DFT results

## Ti4CrPt3 in P4/mmm, on the lattice of Ti4CrNi3
MVS results
density of electronic states g(E) within roughly 0.2 eV on either side of the Fermi level: 0.962 states/eV per atom

## calcium indium zinc silicide (CaInZnSi2) in I-4m2, no. 119
HISS results
density of electronic states g(E) within roughly 0.2 eV on either side of the Fermi level: 0.258 states/eV per atom

## Hf3Pd2Al3 in P-62m, -1% uniaxial strain along [1-100]
HSE06 results
density of electronic states g(E) within roughly 0.2 eV on either side of the Fermi level: 0.431 states/eV per atom
E_strain: 0.645 meV/atom
uniaxial stress (+ tensile, − compressive): -1.116 GPa

## ZrTiV3Ir intermetallic in R3m, no. 160
HSE03 results
density of electronic states g(E) within roughly 0.2 eV on either side of the Fermi level: 0.347 states/eV per atom

## Hf4InC2Sb in P-6m2, no. 187, at 7.5 gigapascals
PBEsol results
remark: doubtful: the average over energy may be far from the value at the Fermi level itself, and can even change the other way
density of electronic states g(E) within roughly 0.2 eV on either side of the Fermi level: 0.317 states/eV per atom

## Zr2FeGaC in P4/mmm
PBEsol results
remark: not the ground state
density of electronic states g(E) within roughly 0.2 eV on either side of the Fermi level: 0.648 states/eV per atom
spin polarization near the Fermi level: 8.44 %
largest on-site spin moment: 1.502 μ_B

## Mo2Ir3 intermetallic in P3m1, no. 156, at 12 gigapascals
PBEsol results
density of electronic states g(E) within roughly 0.2 eV on either side of the Fermi level: 0.778 states/eV per atom

## ordered Sr2.5Ca0.5Cd2 in P4/mmm, no. 123
r²SCAN results
density of electronic states g(E) within roughly 0.2 eV on either side of the Fermi level: 0.776 states/eV per atom

## Nb2Ag intermetallic in Fmmm, no. 69, lattice parameters set to Mo2Ag values
r²SCAN results
density of electronic states g(E) within roughly 0.2 eV on either side of the Fermi level: 0.607 states/eV per atom
mean Fermi velocity ⟨vF⟩: 5.038 10⁵ m/s

## AuCu3-type UIr3
r²SCAN results
density of electronic states g(E) within roughly 0.2 eV on either side of the Fermi level: 0.983 states/eV per atom
mean Fermi velocity ⟨vF⟩: 2.620 10⁵ m/s
isotropic shear modulus μ (Hill approximation): 134.3 GPa
Young's modulus (Voigt–Reuss–Hill average): 348.9 GPa
C11: 455.8 GPa
C12: 205.5 GPa

## AuPd2SnBi intermetallic in P3m1, no. 156
r2SCAN+rVV10 results
density of electronic states g(E) within roughly 0.2 eV on either side of the Fermi level: 0.452 states/eV per atom

## Mn2Zr2CGe2 in I4/mmm
MS0 results
density of electronic states g(E) within roughly 0.2 eV on either side of the Fermi level: 0.548 states/eV per atom
spin polarization near the Fermi level: -10.50 %
largest on-site spin moment: 2.719 μ_B

## IrCoAl2 intermetallic in P4/mmm, no. 123, (001) biaxial strain, ε∥ = +3%, ε⊥ = 0
SCAN results
density of electronic states g(E) within roughly 0.2 eV on either side of the Fermi level: 0.236 states/eV per atom
mean Fermi velocity ⟨vF⟩: 6.015 10⁵ m/s
spin polarization near the Fermi level: 20.37 %
largest on-site spin moment: 0.698 μ_B

## Hf2RhNi3Al2 intermetallic in P3m1, no. 156
r²SCAN results
density of electronic states g(E) within roughly 0.2 eV on either side of the Fermi level: 0.578 states/eV per atom

## titanium tin platinum selenide (TiSnPtSe6) in P3m1, no. 156, uniaxial [1-100] strain of -1%
LDA results
density of electronic states g(E) within roughly 0.2 eV on either side of the Fermi level: 0.215 states/eV per atom
E_strain: 0.701 meV/atom
uniaxial stress (+ tensile, − compressive): -1.051 GPa

## MoFeIr2 intermetallic in P4/mmm, no. 123
r²SCAN results
density of electronic states g(E) within roughly 0.2 eV on either side of the Fermi level: 0.634 states/eV per atom
mean Fermi velocity ⟨vF⟩: 4.303 10⁵ m/s
isotropic shear modulus μ (Hill approximation): 209.1 GPa
Young's modulus (Voigt–Reuss–Hill average): 520.6 GPa
C11: 547.5 GPa
C12: 238.8 GPa

## Fe2In3 in P-3m1, +2% biaxial strain in the (0001) plane, other dimensions held
WC results
density of electronic states g(E) within roughly 0.2 eV on either side of the Fermi level: 0.425 states/eV per atom
spin polarization near the Fermi level: -40.79 %
largest on-site spin moment: 2.386 μ_B
E_strain: 9.799 meV/atom
mean in-plane stress σ∥ (positive = tensile): 4.049 GPa

## titanium tungsten phosphide (Ti2WP2) in P4/mbm, no. 127
WC results
density of electronic states g(E) within roughly 0.2 eV on either side of the Fermi level: 0.570 states/eV per atom

## Zr3SeTe5 in P3m1, no. 156
HSE12s results
density of electronic states g(E) within roughly 0.2 eV on either side of the Fermi level: 0.173 states/eV per atom

## aluminum bismuth sulfide (AlBiS) in Cmc2_1, no. 36, biaxial ε∥ = -3%, (001) plane
HSE06 results
density of electronic states g(E) within roughly 0.2 eV on either side of the Fermi level: 0.128 states/eV per atom

## molybdenum chromium aluminum carbide (MoCr3Al2C2) in P3m1, no. 156
AM05 results
density of electronic states g(E) within roughly 0.2 eV on either side of the Fermi level: 0.750 states/eV per atom

## tungsten ruthenium cobalt silicide (WRu3CoSi5) in P4mm, no. 99, biaxial ε∥ = -2.4%, (001) plane
PBEsol results
density of electronic states g(E) within roughly 0.2 eV on either side of the Fermi level: 0.470 states/eV per atom
E_strain: 20.89 meV/atom
mean in-plane stress σ∥ (positive = tensile): -11.72 GPa

## NdMg2La intermetallic in Fm-3m, no. 225
SOGGA results
remark: not the ground state
density of electronic states g(E) within roughly 0.2 eV on either side of the Fermi level: 4.955 states/eV per atom
mean Fermi velocity ⟨vF⟩: 0.652 10⁵ m/s
spin polarization near the Fermi level: 78.88 %
largest on-site spin moment: 3.213 μ_B

## iron cobalt germanide (Fe2CoGe) in F-43m, no. 216
LDA results
density of electronic states g(E) within roughly 0.2 eV on either side of the Fermi level: 0.605 states/eV per atom
mean Fermi velocity ⟨vF⟩: 3.152 10⁵ m/s
spin polarization near the Fermi level: 7.14 %
largest on-site spin moment: 2.500 μ_B

## In2SiSTe2 in P3m1, no. 156
PBEsol results
remark: doubtful: it relaxed to a cell whose proportions differ from the given one's by over 8%
density of electronic states g(E) within roughly 0.2 eV on either side of the Fermi level: 0.420 states/eV per atom

## Zr3C2N in Immm, no. 71, lattice parameters set to Ti3C2N values
OFR2 results
density of electronic states g(E) within roughly 0.2 eV on either side of the Fermi level: 0.189 states/eV per atom

## In2GaSbN4 in Amm2, no. 38, lattice parameters set to In2GaAlN4 values
HSE06 results
density of electronic states g(E) within roughly 0.2 eV on either side of the Fermi level: 0.170 states/eV per atom

## InSe in I4/mmm
PBEsol results
density of electronic states g(E) within roughly 0.2 eV on either side of the Fermi level: 0.164 states/eV per atom
mean Fermi velocity ⟨vF⟩: 5.069 10⁵ m/s

## MnCo2Cu4Pt intermetallic in Fmm2, no. 42
PBEsol results
density of electronic states g(E) within roughly 0.2 eV on either side of the Fermi level: 0.766 states/eV per atom
spin polarization near the Fermi level: -54.76 %
largest on-site spin moment: 3.436 μ_B

## α-WP2
TM results
density of electronic states g(E) within roughly 0.2 eV on either side of the Fermi level: 0.294 states/eV per atom

## IrZn7 intermetallic in Fm-3m, no. 225
PBEsol results
density of electronic states g(E) within roughly 0.2 eV on either side of the Fermi level: 0.423 states/eV per atom

## tungsten carbide (W4C3) in R-3m, no. 166, lattice parameters set to V4C3 values
HSE12+SOC results
density of electronic states g(E) within roughly 0.2 eV on either side of the Fermi level: 0.298 states/eV per atom